DFT results

crystal; symmetry; system; theory; volume [Å³ per atom]
AsBiNi2; P-6m2; (0001) in-plane biaxial strain of -1.5%; PET-MAD-S 1.6 (machine-learned potential); 16.5
O3RuTi; R3c; -; PBE; 10.4